First-principles data

With PBE0-D3(BJ)/SMD//B3LYP-D4, we obtain for aqueous cleavage of the Hf-O bond in Hf(OH)₃-OY(OH)₂(H₂O) (cluster model of doped or mixed HfO₂) by H₂O₂ with its O-O bond intact (1 M etchant, 3 extra explicit solvent waters, competing path to the lowest found, bond from metal to incoming group forms first) (remark: this method missed its lab check; the metal has fewer neighbors than in many solids, so may react far more easily than its film; the metal may hold too few waters; ωB97M-V's barriers on metals are below measured ones; forms with a further bridge, which can be much lower, were left out) a Gibbs energy barrier at 25 °C (largest rise from the reactants or any minimum reached first) of 59.0 kJ/mol.
Calculations on the aqueous cleavage of the Si-Br bond of Si(SiH3)3-Br (a cluster model of silicon after a halogen's etch) by acid hydrolysis with H3O⁺ (2 further explicit waters, etchant at 1 mol/L, associative path) with ωB97M-V/C-PCM//B3LYP-D4 (remark: this method missed its lab check; rough, as its top isn't a saddle; probably too high, as the hydronium must stay beside the bond) yield a Gibbs energy barrier at 25 °C (largest rise from the reactants or any minimum reached first) of 89.9 kJ/mol and a log10 of the Eyring rate per bond in s⁻¹ (25 °C, 1 mol/L of etchant) of -3.0.
Calculations on the aqueous cleavage of the Si-P bond of SiH2(OH)-PH2 (a cluster model of phosphorus-doped silicon) by OH⁻ with N(CH3)4⁺ (with 3 extra water molecules treated explicitly, 1 mol L⁻¹ preassembled etchant, via an associative pathway) with LC-ωPBE-D3(BJ)/SMD//B3LYP-D4 (remark: this method missed its lab check) yield a Gibbs energy barrier at 25 °C (largest rise from the reactants or any minimum reached first) of 55.4 kJ/mol and a log10 of the Eyring rate per bond in s⁻¹ (25 °C, 1 mol/L of preassociated etchant) of 3.1.
With PBE0-D3(BJ)/SMD//B3LYP-D4, we obtain for the reaction of the silicon oxynitride model cluster SiF₃-OSi(NH₂)₃ with H₃PO₄ in water to break the Si–O bond (plus 3 explicit H2O, etchant conc. 1 M, proceeding associatively) (remark: this method missed its lab check) a Gibbs energy barrier at 25 °C (largest rise from the reactants or any minimum reached first) of 28.2 kJ/mol and a log10 of the Eyring rate per bond in s⁻¹ (25 °C, 1 mol/L of etchant) of 7.9.
With PBE0-D3(BJ)/SMD//B3LYP-D4, we obtain for the oxidation by aqueous H₂O₂ of the Si–Si bond in silicon modeled as a Si(SiH₃)F₂–SiH₃ cluster (1 further explicit water, etchant at 1 mol/L, an alternative to the lowest path found, one-step oxidation) (remark: this method missed its lab check) a Gibbs energy barrier at 25 °C (largest rise from the reactants or any minimum reached first) of 96.1 kJ/mol.
With ωB97M-V/C-PCM//B3LYP-D4, we obtain for the aqueous oxidation of the Ge-Ge bond of Ge(GeH3)2(OH)-GeH3 (a cluster model of germanium) by H2O2 with NH3 (3 further explicit waters, etchant at 1 mol/L, its parts already together, multistep oxidation) (remark: this method missed its lab check; ωB97M-V's barriers for Ge and SiGe are far above those from measured etch rates) a Gibbs energy barrier at 25 °C (largest rise from the reactants or any minimum reached first) of 110.6 kJ/mol and a log10 of the Eyring rate per bond in s⁻¹ (25 °C, 1 mol/L of preassociated etchant) of -6.6.
With ωB97M-V/C-PCM//B3LYP-D4, we obtain for the aqueous cleavage of the Si-F bond of Si(OH)3-F by acid hydrolysis with H3O⁺ (2 further explicit waters, etchant at 1 mol/L, associative path) (remark: this method missed its lab check; probably too high, as the hydronium must stay beside the bond) a Gibbs energy barrier at 25 °C (largest rise from the reactants or any minimum reached first) of 88.4 kJ/mol and a log10 of the Eyring rate per bond in s⁻¹ (25 °C, 1 mol/L of etchant) of -2.7.
With r²SCAN-D4/SMD//B3LYP-D4, we obtain for the aqueous Sn(OH)F₂-OSn(OH)₃ + H₃PO₄ reaction (Sn–O cleavage, SnO₂ cluster model) (3 extra explicit H2O, [etchant] = 1 M, incoming ligand coordinates to the metal first) (remark: this method missed its lab check; rough, as its top isn't a saddle; the metal has fewer neighbors than in many solids, so may react far more easily than its film; the metal may hold too few waters; ωB97M-V's barriers on metals are below measured ones; forms with a further bridge, which can be much lower, were left out) a Gibbs energy barrier at 25 °C (largest rise from the reactants or any minimum reached first) of 47.4 kJ/mol and a log10 of the Eyring rate per bond in s⁻¹ (25 °C, 1 mol/L of etchant) of 4.5.
Calculations on the aqueous Si(OH)₂F-OSiH₃ + HF reaction (Si–O cleavage, SiO₂ cluster model) (4 additional explicit waters, etchant concentration 1 mol/L, associative mechanism, alternative to the lowest-energy path located) with ωB97M-V/SMD//B3LYP-D4 (remark: this method missed its lab check) yield a Gibbs energy barrier at 25 °C (largest rise from the reactants or any minimum reached first) of 41.8 kJ/mol.
Calculations on the aqueous cleavage of the As-O bond of As(OH)2-OAs(OH)2 (a cluster model of the native oxide of a III-V compound of As) by OH⁻ (plus 3 explicit H2O, etchant conc. 1 M, proceeding associatively) with r²SCAN-D4/SMD//B3LYP-D4 (remark: this method missed its lab check) yield a Gibbs energy barrier at 25 °C (largest rise from the reactants or any minimum reached first) of 46.2 kJ/mol and a log10 of the Eyring rate per bond in s⁻¹ (25 °C, 1 mol/L of etchant) of 4.7.
Calculations on the Si-O bond-breaking step in wet etching of low-k OSG (modeled by the Si(CH₃)(OH)₂-OSiH₃ cluster) by aqueous F⁻ (plus 4 explicit H2O, etchant conc. 1 M, proceeding associatively) with PBE0-D3(BJ)/SMD//B3LYP-D4 (remark: this method missed its lab check) yield a Gibbs energy barrier at 25 °C (largest rise from the reactants or any minimum reached first) of 63.3 kJ/mol and a log10 of the Eyring rate per bond in s⁻¹ (25 °C, 1 mol/L of etchant) of 1.7.
With r²SCAN-D4/SMD//B3LYP-D4, we obtain for the aqueous cleavage of the Si-O bond of Si(NH2)(OH)2-OSiH3 (a cluster model of silicon oxynitride) by HF with HCl (3 further explicit waters, etchant at 1 mol/L, its parts already together, associative path) (remark: this method missed its lab check; probably overstates the barrier, as another protonated group would leave first) a Gibbs energy barrier at 25 °C (largest rise from the reactants or any minimum reached first) of 42.9 kJ/mol and a log10 of the Eyring rate per bond in s⁻¹ (25 °C, 1 mol/L of preassociated etchant) of 5.3.